DFT results

- TiN(111) covered by a complete O layer continuing the N sublattice, with H on one third of the O atoms, reaction O-H* + HfCl4 → O-HfCl3* + HCl at a full inhibitor layer of 3-hexyne (bound by hexyne + H* → C6H11*; 3.1 per nm²), less one molecule per cell,, 1.62 nm² cell: r2SCAN+rVV10 (remark: not checked against measurements) reaction energy before product desorption, relative to the separated reactants -0.85 eV, net reaction energy with reactants and products at infinite separation -0.43 eV
- a-HfO2 (6.7 OH/nm²), reaction OH* + BuSH → SBu* + H2O (BuSH = butanethiol), 1.19 nm² cell: optB88-vdW//r2SCAN+rVV10 (remark: not checked against measurements; one patch of a glass that a learned potential made) reaction energy before product desorption, relative to the separated reactants -1.03 eV, net reaction energy with reactants and products at infinite separation -0.12 eV, energy required to desorb the gaseous product 0.91 eV
- amorphous SiO2 with 4.1 OH per nm², reaction [C2H3O2]* + RuCpEt(CO)2 → [C2H3O2]Ru(C5H5)Et(CO)* + CO (RuCpEt(CO)2 = dicarbonyl(cyclopentadienyl)(ethyl)ruthenium) at a full inhibitor layer of acetic acid (bound by AcOH + OH* → C2H3O2* + H2O; 3.4 per nm²), 1.45 nm² cell: optB88-vdW//r2SCAN+rVV10 (remark: not checked against measurements; one patch of a glass that a learned potential made; the slab has a lower form) reaction energy before product desorption, relative to the separated reactants 0.79 eV, net reaction energy with reactants and products at infinite separation 1.07 eV
- bare ruthenium(0001), reaction [C6H5N]H* + Ru(acac)3 → [C6H5N]Ru(acac)2* + Hacac (Ru(acac)3 = tris(acetylacetonato)ruthenium) at a full inhibitor layer of aniline (bound by aniline → C6H6N* + ½ H2; 1.9 per nm²), 1.57 nm² cell: r2SCAN+rVV10 (remark: not checked against measurements) reaction energy before product desorption, relative to the separated reactants -0.79 eV, net reaction energy with reactants and products at infinite separation -0.73 eV
- bare W(110), reaction C9H13O3Si* + H2O → SiPh(OMe)3 + OH* at a full inhibitor layer of trimethoxy(phenyl)silane (bound by SiPh(OMe)3 → SiC9H13O3* + ½ H2; 1.3 per nm²), 1.48 nm² cell: r2SCAN+rVV10 (remark: this method missed its lab check on layers' densities and losses; some of the layer's molecules broke further as it was packed) reaction energy before product desorption, relative to the separated reactants -1.57 eV, net reaction energy with reactants and products at infinite separation 2.13 eV, energy required to desorb the gaseous product 3.71 eV